DD-PBE0 on HSE06 geometries run on zircon-type HfSiO₄, complex formed by a substitutional Ti impurity at the Hf site and a substitutional B impurity at the Si site, charge 0, spin 1/2, about Cs symmetry, nucleus: Ti with 8 O at 1.98 to 2.28 Å, part of the defect, 2.03 Å from the atom with the most spin (remark: not checked against measurements; a lower, rearranged state exists) finished: nuclear quadrupole coupling constant CQ of ⁴⁷Ti = 32.3 MHz
HISS run on O monovacancy near the interface of SnO(001) capped with amorphous Al₂O₃, 2.7 Å into the SnO from interface 1, total charge +2, reaction: H in the O vacancy + H on a nearby anion → the vacancy + H2 (remark: one path at one site in one model; not checked against measurements) finished: ΔE_rxn = 1.39 eV